When a (001) film of Au1 C1 Sr2 (about 10 Å thick) is calculated with GGA-PBEsol, the density of states within about 0.2 eV of the Fermi level is 0.968 states/eV per atom. We ran DFT-LDA on hexagonal C1 In2 O1 (space group P-6m2) and found that its density of states within about 0.2 eV of the Fermi level is 0.130 states/eV per atom. When a (010)-oriented orthorhombic B2 Fe1 Ni1 surface (space group Pmn21) (10.2 Å film) is calculated with GGA-PBEsol (remark: doubtful), the density of states within about 0.2 eV of the Fermi level is 0.654 states/eV per atom. We ran r²SCAN on face-centered cubic titanium and found that its density of states within about 0.2 eV of the Fermi level is 1.485 states/eV per atom and its mean Fermi velocity is 3.726 10⁵ m/s. We ran GGA-PBEsol on the (100) surface of VTaO4 (space group I-4m2) (5.8 Å film) and found that its density of states within about 0.2 eV of the Fermi level is 0.454 states/eV per atom, its spin polarisation near the Fermi level is 85.93 % and its largest spin moment on one atom is 1.529 μB. We ran vdW-DF-C09 on CoAuAgGa (space group P4mm) (remark: doubtful) and found that its density of states within about 0.2 eV of the Fermi level is 0.518 states/eV per atom. When the (11-20) surface of TiCrC2 (space group R-3m) (8.8 Å film) is calculated with GGA-PBE (remark: doubtful), the density of states within about 0.2 eV of the Fermi level is 0.445 states/eV per atom. When a (001)-oriented orthorhombic Au1 Ga1 surface (space group Pnma) (9.4 Å film) is calculated with r²SCAN (remark: doubtful), the density of states within about 0.2 eV of the Fermi level is 0.373 states/eV per atom. We ran GGA-PBEsol on a (10-10)-oriented rhombohedral C2 Ta1 V1 surface (space group R-3m) (4.4 Å film) and found that its density of states within about 0.2 eV of the Fermi level is 0.728 states/eV per atom. We ran PBEsol+D3(BJ) on InGaNSb (space group R3m) and found that its density of states within about 0.2 eV of the Fermi level is 0.240 states/eV per atom. When the (100) surface of rutile VO2 (space group P42/mnm) (11.3 Å film) is calculated with GGA-PBEsol, the density of states within about 0.2 eV of the Fermi level is 0.473 states/eV per atom, the spin polarisation near the Fermi level is 80.84 % and the largest spin moment on one atom is 1.262 μB. When the (11-20) surface of ScTaC2 (space group R-3m) (4.8 Å film) is calculated with RPBE, the density of states within about 0.2 eV of the Fermi level is 0.476 states/eV per atom.